When a neutral S vacancy (site 1 of 5) in W3Mo2S5Se5 (Cm) (30-atom cell, from the pure elements) is calculated with HSE06+D3(BJ) (remark: doubtful: it includes the strain energy of another functional's geometry), the ΔE_f is 3.93 eV.

When a neutral Cd vacancy (site 2 of 2) in Cd4HfSnO8 (P2/m) (28-atom cell, from the pure elements) is calculated with SevenNet-l3i5 (machine-learned potential), the ΔE_f is 3.84 eV.